Calculated properties

Formula  Space group  Method  Result
triclinic C19H11Cl2CuN3OS2  P-1, triclinic  r2SCAN+rVV10  number of 3p electrons per chlorine atom in filled states 5.7; occupied Cl 3p band center relative to the valence band maximum -1.29 eV
tetragonal LaIr2SnSb  P4/nmm, tetragonal  DFT-r2SCAN  number of 5s electrons per tin atom in filled states 1.3; occupied Sn 5s band centre relative to E_F -8.13 eV; number of 5p electrons per tin atom in filled states 2.6; occupied Sn 5p band centre relative to E_F -3.60 eV; number of 5s electrons per antimony atom in filled states 1.5; occupied Sb 5s band centre relative to E_F -10.72 eV
tetragonal La2Pd3PtAl4  P-4m2, tetragonal  DFT-r2SCAN  number of 5d electrons per lanthanum atom in filled states 2.1; occupied La 5d band centre relative to E_F -2.39 eV; number of 4f electrons per lanthanum atom in filled states 0.2; occupied La 4f band centre relative to E_F -1.99 eV; number of 4d electrons per palladium atom in filled states 9.3; occupied Pd 4d band centre relative to E_F -3.65 eV
orthorhombic LaAu5Ga2  Immm, orthorhombic  DFT-r2SCAN  number of 5d electrons per lanthanum atom in filled states 2.0; occupied La 5d band centre relative to E_F -2.79 eV; number of 4f electrons per lanthanum atom in filled states 0.2; occupied La 4f band centre relative to E_F -2.04 eV; number of 5d electrons per gold atom in filled states 9.6; occupied Au 5d band centre relative to E_F -4.73 eV